Calculated properties

## BaZnOSe (space group P3m1)
DFT-r2SCAN results
E$_{form}$: -1.95 eV per atom

## La$_{2}$PSb (space group #123)
TM results
E$_{form}$: -1.36 eV per atom

## SnNiAuIn (space group #156)
SCAN+rVV10 results
E$_{form}$: -0.28 eV per atom

## Ag$_{2}$MgSr (space group #166)
MACE-MPA-0 (machine-learned potential) results
E$_{form}$: -0.27 eV per atom

## Mg4GeSe4S (space group Cm)
DFT-r2SCAN results
E$_{form}$: -1.21 eV per atom

## AlGa$_{3}$N$_{3}$As (space group #6)
PET-MAD-S 1.6 (machine-learned potential) results
E$_{form}$: -0.54 eV per atom

## Bi$_{2}$Ba$_{2}$O$_{2}$S$_{3}$ (space group #12)
TPSS results
remark: doubtful: it includes the strain energy of another functional's geometry
E$_{form}$: -1.61 eV per atom

## Al$_{3}$GaN$_{2}$P$_{2}$ (space group #156)
PET-OMat-S (machine-learned potential) results
E$_{form}$: -0.53 eV per atom

## Sn$_{3}$Zr$_{2}$S$_{4}$Se$_{6}$ (space group #156)
HSE06+D3(BJ) results
E$_{form}$: -0.97 eV per atom

## AlIn$_{4}$P$_{4}$As (space group #119)
PET-OMAD-S (machine-learned potential) results
E$_{form}$: -0.26 eV per atom

## NiC$_{2}$N$_{2}$S$_{2}$ (space group #12)
BEEF-vdW results
E$_{form}$: 0.13 eV per atom
observed: formation enthalpy 22.8 kcal/mol, or 0.141 eV/atom (298 K)

## AgPtSrGe$_{2}$ (space group #119)
SevenNet-0 (machine-learned potential) results
E$_{form}$: -0.56 eV per atom

## Al$_{3}$Ga$_{3}$P$_{2}$Sb$_{4}$ (space group #156)
DFT-HSE06 results
remark: doubtful: it includes the strain energy of another functional's geometry
E$_{form}$: -0.30 eV per atom

## YMo2B6 (space group P6/mmm)
DFT-HSE06 results
remark: doubtful: it includes the strain energy of another functional's geometry
E$_{form}$: -0.42 eV per atom

## YZr2Al6 (space group P6/mmm)
DFT-PBEsol results
E$_{form}$: -0.47 eV per atom

## AgYBaS$_{2}$Te (space group #63)
r2SCAN+D3(BJ)-ATM results
remark: doubtful: it includes the strain energy of another functional's geometry
E$_{form}$: -1.75 eV per atom